Simulation summary

Task: estimate the r2SCAN+rVV10//rev-vdW-DF2 result for c-C(CH2CH3)(O)CHCCHCH/Rh(211) (remark: the same calculation in rev-vdW-DF2 missed its lab check; the slab's lower magnetic state isn't used).
Answer: formation energy (against CH4(g), H2O(g) and H2(g)) 6.80 eV

Q: What does PBEsol ΔSCF on r2SCAN+rVV10 geometries give for a C atom (bonded to 3 H and C) of intact adsorbed EtSH on Ge(100)-p(2×2) (clean, buckled dimers) (coverage 0.78 per nm²) (remark: not checked against measurements)?
A: The core-level C 1s binding-energy shift (relative to C bonded to 3 H and C in gaseous EtSH) is -0.75 eV.

Q: What does HSE06 on r2SCAN geometries give for the γ-line for a rigid shift of 1/2[1-10] on the (111) plane of cubic BAs (F-43m) (in the shuffle set, under 2% tensile biaxial strain in the plane) (remark: not checked against measurements)?
A: The unstable stacking fault energy (relaxed only along the normal) is 3329 mJ/m².

Task: estimate the r2SCAN-D4/SMD//B3LYP-D4 result for acid hydrolysis of the P–O bond in PO(OH)2-OSi(OH)3 (a cluster model of phosphosilicate glass) by H3O⁺ in aqueous solution (3 further explicit waters, etchant at 1 mol/L, associative path) (remark: this method missed its lab check; in ωB97M-V/SMD it lies below a neighboring minimum, so is no barrier from that side; probably too high, as the hydronium must stay beside the bond).
Answer: Gibbs energy of the first transition state relative to the separated reactants (P-O forms and H transfer, 25 °C) 98.7 kJ/mol

Q: What does HSE06 on r2SCAN geometries give for an In atom (neighbours O at 2.05, 2.06, 2.14, 2.23 and 2.25 Å; nearest metal Zn at 3.09 Å; 4.46 Å from the defect) at an O vacancy holding two H (charge +1; as two H on metals; the missing O was bonded to 2 In and 1 Zn; nearest metals Zn at 1.8 Å, In at 2.1 Å, In at 2.2 Å, In at 3.2 Å and In at 3.4 Å) in amorphous ternary oxide containing indium and zinc in a mole ratio of 1 to 1 (remark: a learned potential made the glass; the structure isn't a minimum in HSE06; this form is never the stable one in HSE06)?
A: The net s spin on the atom (in its PAW sphere) is -0.002 electrons, the net p spin on the atom (in its PAW sphere) is -0.001 electrons and the net d spin on the atom (in its PAW sphere) is 0.001 electrons.

Task: estimate the PBEsol result for disorder due to antisite defects in cubic NiAl (Pm-3m) (long-range order parameter 0.75, where 1 is ordered and 0 random).
Answer: shortest distance from Al to the nearest Al 2.51 Å, shortest distance from Al to the nearest Ni 2.28 Å and shortest distance from Ni to the nearest Ni 2.37 Å

Q: What does r2SCAN-D4//ωB97X-D3(BJ) give for the gas-phase dissociative ionization e⁻ + TiCp(NMe2)3 → Ti(NMe2)3⁺ + Cp + 2 e⁻ (remark: not checked against measurements)?
A: The thermochemical threshold energy at 0 K is 8.76 eV.

Q: What does rev-vdW-DF2 on r2SCAN+rVV10 geometries give for one Rh atom on free-standing graphene with a six-atom hole (one ring) whose 6 rim atoms each carry one H (remark: not checked against measurements)?
A: The barrier to pass through the sheet from where it lands is 0.84 eV.

Q: What does PBEsol on rescaled r2SCAN geometries (VASP) give for Bi_Si at the (111) intrinsic stacking fault in cubic SiC (F-43m) (charge +1) (remark: not checked against measurements; uncertain by about 0.01 eV from the potential step across the fault)?
A: The segregation energy (on the site nearest the fault plane, negative if bound, from the side of the polar fault on which the guest's energy is lower) is 0.124 eV and the segregation energy (on the lowest site near the fault, negative if bound, from the side of the polar fault on which the guest's energy is lower) is 0.067 eV.

Task: estimate the rev-vdW-DF2 result for Al/c-TaN(100) (single adatom, clean distorted surface) (remark: the same calculation in r2SCAN+rVV10 missed its lab check on metal adatoms; a soft, vacancy-free slab, unlike the real crystal).
Answer: adsorption energy from the free atom (negative if bound) -3.084 eV

Q: What does HISS give for O_i in low-density a-InGaZnO4 (ρ = 5.53 g/cm³) (at a site where it rests at charge 0 as a peroxide ion, with O bonded to Ga at 1.86 Å, and O bonded to Zn at 2.12 Å, Zn at 2.14 Å, In at 2.22 Å) (remark: a learned potential made the glass; not checked against measurements, and a related check on crystals missed; a single hole may be bound too weakly; one site in one model)?
A: The effective correlation energy U is -1.66 eV.

Task: estimate the HSE06 result for a vacancy of As next to a vacancy of Ga in zinc-blende GaAs (F-43m) (in its lowest form at each charge).
Answer: lowest principal value of the elastic dipole (positive if it expands the crystal) (charge +1, Fermi level at the valence band top) -0.6 eV, middle principal value of the elastic dipole (positive if it expands the crystal) (charge +1, Fermi level at the valence band top) 1.8 eV and highest principal value of the elastic dipole (positive if it expands the crystal) (charge +1, Fermi level at the valence band top) 4.9 eV

Task: estimate the rev-vdW-DF2 on r2SCAN+rVV10 geometries result for one K adatom on a free-standing one-layer h-BN sheet with a single B vacancy whose 3 rim atoms are O in place of the host atoms (remark: the same calculation in r2SCAN+rVV10 missed its lab check).
Answer: binding energy (at its deepest site, against the free atom, positive if bound) 0.49 eV, energy relative to the free atom (at the transition state for passing through) 5.69 eV, energy relative to an adatom on the pristine sheet (at its deepest site) -0.27 eV and energy relative to an adatom on the pristine sheet (at the transition state for passing through) 5.91 eV

Q: What does r²SCAN give for an O atom (neighbours Ga at 1.82 Å (which has 3 O), Ga at 1.88 Å (5 O), Zn at 2.22 Å (5 O); 3.01 Å from the defect) at an O vacancy (charge +1; the missing O was bonded to 1 In and 2 Ga; nearest metals Ga at 1.8 Å, Ga at 1.9 Å, In at 2.7 Å, Zn at 3.4 Å and In at 3.5 Å) in a-In–Ga–Zn–O with cation ratio In:Ga:Zn = 1:3:2 (remark: not checked against measurements; a learned potential made the glass; this form is never the stable one in HSE06)?
A: The isotropic ¹⁷O hyperfine coupling is -57.7 MHz, the principal ¹⁷O hyperfine value (smallest in size) is -45.3 MHz, the principal ¹⁷O hyperfine value (middle in size) is -45.7 MHz and the principal ¹⁷O hyperfine value (largest in size) is -82.0 MHz.

Task: estimate the PBEsol result for the band of the O-H stretch of weakly hydrogen-bonded OH bonded to Si (one mode per cell) at the reacting site after the step Mo(CO)6 → Mo(CO)5* + CO on α-cristobalite SiO2(101) surface with 4.9 single silanol groups per nm² (1.6 nm² cell) (remark: not checked against measurements; the product may have lower forms; rough, from few k-points).
Answer: infrared intensity (per cell, summed over both in-plane directions) 130 km/mol

Q: What does optB88-vdW//r2SCAN+rVV10 give for the reaction Ru(EtCp)2 → C14H17Ru* + H* (by C-H scission, and then H2O leaves to the gas; Ru(EtCp)2 = bis(ethylcyclopentadienyl)ruthenium) at a full inhibitor layer of aniline (bound by aniline + OH* → C6H6N* + H2O; 4.2 per nm²), less one molecule per cell, on Cu2O(100) slab with 5.6 bridge-bonded OH per nm² (native Cu oxide model) (1.43 nm² cell) (remark: not checked against measurements; an unconfirmed saddle)?
A: The transition-state energy (relative to the separated reactants) is 0.50 eV, the activation barrier (from the adsorbed state) is 1.50 eV and the shift of the transition-state energy by the inhibitor (inhibited less uninhibited surface, each at its best site) is 0.01 eV.

Q: What does r²SCAN give for substitutional Ga on the In sublattice at an anti-phase boundary on (110) in cubic InP (F-43m) (after sliding sideways from the ideal structure, charge 0) (remark: not checked against measurements; the reference site may not be converged)?
A: The segregation energy (on the site nearest the fault plane, negative if bound) is -0.049 eV.

Q: What does r²SCAN give for interstitial H in amorphous In-Ga-Zn oxide (In:Ga:Zn = 2:1:1) (mean over O sites bonded to 2 In + 1 Zn) (remark: a learned potential made the glass; not checked against measurements)?
A: The energy relative to the average O site (charge +1) is -0.29 eV.

In the lab, Ru (P63/mmc) shows a = 2.706, c = 4.282 Å (hcp, 293 K).
Q: What does PBEsol give for hcp Ru?
A: The lattice constant a is 2.6912 Å and the lattice constant c is 4.2476 Å.

Task: estimate the ωB97M-V//ωB97X-D3(BJ) result for gaseous W(OSiF(OSiH3)2)Cl4.
Answer: ground-state spin multiplicity 2

Q: What does PBEsol on rescaled r2SCAN geometries give for an isolated [111] nanowire with a diameter of 0.47 nm, made of cubic W (Im-3m) (3 atoms per repeat) (remark: functionals differ widely on its moments)?
A: The largest atomic magnetic moment is 0.00 μB.

Q: What does PBEsol with a finer k-mesh on r2SCAN+rVV10 geometries give for a shorted capacitor of polar (Pca21) Hf0.5Zr0.5O2 (001) between Pt(110) electrodes (8 cation planes thick, ordered alloy, fcc Pt strained to fit the film, abrupt single-domain model, polarization counted from cubic fluorite, polarized from bottom to top, with one O moved from the film's outermost layer into the electrode at the bottom interface, one per 79 Å², neutral cell) (remark: not checked against measurements; the electrode is strained by up to 5.7%; an electrode reconstructed; the defect is spread over several sites; an unfinished lab check has two electrodes in the wrong order)?
A: The energy to move that O into the electrode is 2.54 eV.

Task: estimate the PBEsol ΔSCF on r2SCAN+rVV10 geometries result for a surface O atom (bonded to 2 H and Hf; donating an H bond to Cl, donating an H bond to O; 1.2 Å below the adsorbate-free surface's top heavy atom) beside intact adsorbed AlCl3 on amorphous HfO2 surface with OH at an areal density of 6.7 nm⁻² (coverage 0.84 per nm²) (remark: its lab check passed, but had no case like this; one small patch, and a learned potential made the glass; a bond of the surface opens).
Answer: core-level O 1s binding energy (from the vacuum level of the adsorbate-free surface, calibrated to one measured line) 537.56 eV and core-level O 1s binding-energy shift (relative to the substrate's own line) 3.05 eV

Q: What does r²SCAN give for CrB-type NbB (r2SCAN structure, axes c < a < b)?
A: The ballistic conductance per area (across the (001) plane) is 0.573 ×10¹⁵ S/m², the ballistic conductance per area (across the (100) plane) is 0.450 ×10¹⁵ S/m², the ballistic conductance per area (across the (010) plane) is 0.561 ×10¹⁵ S/m², the ballistic conductance per area (across the (110) plane) is 0.465 ×10¹⁵ S/m², the ballistic conductance per area (across the (101) plane) is 0.501 ×10¹⁵ S/m² and the ballistic conductance per area (across the (011) plane) is 0.573 ×10¹⁵ S/m².

Q: What does PBEsol ΔSCF on r2SCAN+rVV10 geometries give for a C atom (bonded to 3 H and C) of intact adsorbed EtOH on bare Si(100), with buckled dimers (p(2×2)) (coverage 0.85 per nm²) (remark: not checked against measurements)?
A: The core-level C 1s binding-energy shift (relative to C bonded to 3 H and C in gaseous EtOH) is 0.19 eV.

Q: What does r2SCAN+rVV10 give for the reaction Al-O + NH3 → Al-NH2 + H-O of one molecule with one Al-O bond in amorphous HfAl2O5 (at one 1.85 Å bond picked as typical, with the attacked Al bonded to 5 O, and the leaving O to 3 Al at angles of 100° and 131° to the bond) (remark: barely checked against measurements; a learned potential made the glass; other bonds change too; probably about 0.2 eV too low, to judge by coupled cluster on molecules; the search is unsure in glasses with a metal)?
A: The transition-state energy (relative to the free gas and the empty glass) is 2.56 eV.

Task: estimate the r²SCAN result for TiBe (Pm-3m) (r2SCAN structure).
Answer: product ρλ of resistivity and mean free path (constant mean free path) 29.9 ×10⁻¹⁶ Ω m²

Q: What does PBE0-D3(BJ)//ωB97X-D3(BJ) give for the gas-phase dissociative ionization e⁻ + TaF5(CO) → TaF5 + CO⁺ + 2 e⁻ (remark: not checked against measurements)?
A: The thermochemical threshold energy at 0 K is 14.36 eV.

Q: What does HSE06 give for O vacancy with added S near the amorphous HfO2/amorphous InGaZn4O7 interface (0.6 Å into the amorphous InGaZn4O7 from interface 1) (remark: one site in one model)?
A: The net spin moment (charge state +2) is 0.00 μB, the length of the S atom's shortest bond, to O (charge state +2) is 1.678 Å and the intrinsic atomic orbital (IAO) charge of the S atom (charge state +2) is 0.10 e.

Q: What does rev-vdW-DF2 give for the band of the symmetric Si-C stretch of CH3 bonded to Si (mixed with the skeletal bend at Al bonded to six O; one mode per cell) at the reacting site after the step O-H* + SiMe3Cl → O-SiMe3* + HCl on hydroxylated α-Al2O3(0001) surface with 15.3 bridging OH groups per nm² (1.4 nm² cell) (remark: not checked against measurements; the product may have lower forms; less sure, as it couples to atoms that were held)?
A: The infrared intensity (per cell, field normal to the surface) is 39 km/mol.

Task: estimate the r2SCAN+rVV10//rev-vdW-DF2 result for TaBr4(ads) → TaBr3(ads) + Br(ads) on Al-terminated Al3Ta(110) (remark: this method puts whole depositions too far uphill).
Answer: reaction energy (each species adsorbed separately) 0.01 eV

Task: estimate the r²SCAN result for cleavage on the (110) plane of Al3Sc (Pm-3m) (L12 structure, cut between atomic planes 1.44 Å apart, with Al and Sc outermost on one side and Al on the other).
Answer: traction (at a rigid opening of 0.15 Å) 9.51 GPa, traction (at a rigid opening of 0.3 Å) 15.5 GPa, traction (at a rigid opening of 0.45 Å) 18.8 GPa, traction (at a rigid opening of 0.6 Å) 20.0 GPa, traction (at a rigid opening of 0.8 Å) 19.2 GPa and traction (at a rigid opening of 1.05 Å) 16.1 GPa